DFT results

Formula; Space group; Functional; Result
lithium nickel phosphide (Li₂Ni₁₂P₇); P-6; r2SCAN; "avg. Bader vol. (Li) 3.4 Å³; avg. Bader vol. (Ni) 10.7 Å³; avg. Bader vol. (P) 15.4 Å³"
Zr₄PdSn intermetallic; P4/mcc; r2SCAN; "avg. Bader vol. (Zr) 19.8 Å³; avg. Bader vol. (Pd) 23.8 Å³; avg. Bader vol. (Sn) 27.1 Å³"
C3H6N2O; I41/a; r2SCAN+rVV10; "avg. Bader vol. (C) 6.3 Å³; avg. Bader vol. (H) 4.9 Å³; avg. Bader vol. (O) 15.5 Å³; avg. Bader vol. (N) 14.0 Å³"
tolbachite (cupric chloride); -; r2SCAN+U+rVV10; "avg. Bader vol. (Cu) 10.9 Å³; avg. Bader vol. (Cl) 26.2 Å³"
strontium platinum germanide (SrPt₂Ge₂); P4/nmm; r2SCAN; "avg. Bader vol. (Sr) 17.6 Å³; avg. Bader vol. (Pt) 24.1 Å³; avg. Bader vol. (Ge) 16.4 Å³"
cesium silver vanadium telluride (Cs₂Ag₂VTe₄); C222; r2SCAN+rVV10; "avg. Bader vol. (Cs) 38.6 Å³; avg. Bader vol. (Ag) 24.3 Å³; avg. Bader vol. (V) 12.9 Å³; avg. Bader vol. (Te) 44.1 Å³"
indium aluminum fluoride (InAlF₆); R-3; r2SCAN; "avg. Bader vol. (In) 11.0 Å³; avg. Bader vol. (Al) 3.0 Å³; avg. Bader vol. (F) 14.3 Å³"
MoNiGe; Pnma; r2SCAN; "avg. Bader vol. (Mo) 14.7 Å³; avg. Bader vol. (Ni) 11.6 Å³; avg. Bader vol. (Ge) 13.9 Å³"
yttrium copper telluride (Y₅Cu₂Te₂); Cmce; r2SCAN+rVV10; "avg. Bader vol. (Y) 17.9 Å³; avg. Bader vol. (Cu) 29.9 Å³; avg. Bader vol. (Te) 41.2 Å³"
Ni₄Pt₄Cu₅ intermetallic; I4/m; r2SCAN; "avg. Bader vol. (Ni) 10.6 Å³; avg. Bader vol. (Pt) 16.9 Å³; avg. Bader vol. (Cu) 10.4 Å³"
barium magnesium indium germanide (BaMgInGe₂); I-4m2; r2SCAN; "avg. Bader vol. (Ba) 27.8 Å³; avg. Bader vol. (Mg) 7.5 Å³; avg. Bader vol. (In) 27.7 Å³; avg. Bader vol. (Ge) 32.5 Å³"
C7H3Br2NO5; P21/c; r2SCAN+rVV10; "avg. Bader vol. (C) 8.4 Å³; avg. Bader vol. (H) 2.8 Å³; avg. Bader vol. (O) 15.6 Å³; avg. Bader vol. (N) 6.8 Å³; avg. Bader vol. (Br) 34.7 Å³"